the aqueous cleavage of the Ga-O bond of Ga(OH)2(H2O)-OIn(OH)2(H2O) (a cluster model of an oxide of In, Ga, Zn or Sn, such as IGZO or ITO) by HF with H3O⁺ (route starting with metal binding of the new group, in 1 M pre-associated etchant with 3 extra explicit solvent waters) was studied in ωB97M-V/C-PCM//B3LYP-D4 (remark: this method missed its lab check; the change with temperature is unreliable; the metal has fewer neighbors than in many solids, so may react far more easily than its film; the metal may hold too few waters; ωB97M-V's barriers on metals are below measured ones; forms with a further bridge, which can be much lower, were left out), where its log10(k_Eyring/s⁻¹) per bond at 80 °C with 1 mol/L pre-associated etchant equals 7.3.

the C54 TiSi2 (131) twin boundary with Ni substituting for Ti (2.74 solute atoms per nm², with a the shortest axis and c the longest) was studied in PBEsol + Landauer transport (remark: the same calculation in r2SCAN missed its lab check on pure metals' clean boundaries; may not be converged), where its segregation-induced change in GB specific resistance equals 0.38 fΩ m², its Sharvin-corrected specific resistance equals 2.30 fΩ m², its average electron reflection coefficient equals 58.9 % and its Landauer conductance per unit area equals 0.2561 ×10¹⁵ S/m².

Within r2SCAN on HSE06 geometries, the complex formed by a La dopant on a Zr site and a Sc dopant on a Zr site in monoclinic zirconia (P21/c, monoclinic) (charge -1, spin 1/2, about C1 symmetry, nucleus: Zr with 7 O at 2.02 to 2.37 Å, 2.09 Å from the atom with the most spin) (remark: this charge is never the stable one; the isotropic part lacks core polarization; in a test radical the isotropic part was over 25% off the all-electron value) is found to have a ⁹¹Zr anisotropic hyperfine coupling constant b (A∥ = a + 2b) of -0.66 MHz.

The recoil ejection of CuCl from the surface of Cu(100), with half a layer of Cl in fourfold hollows (c(2×2)) (whole CuCl group kicked away from the surface along its normal, ligands shared with neighbours included, 8 Cu-Cu, 1 Cu-Cl and 3 Cl-Cu surface bonds, Cu 1.66 Å below the topmost atom, 1.01 nm² slab cell at 0 K, single trajectory, 6.222 eV recoil) was studied in r2SCAN molecular dynamics, where its maximum atomic displacement in the slab as the CuCl clears the surface equals 3.40 angstrom.